Computed values

r2SCAN meta-GGA predicts that Ba2Rh4InSn in P-3m1 has a CIELAB lightness of 73, a redness (a*) of 3, a CIELAB b* (+ yellow, − blue) of 0.00 and a chroma C* of 3.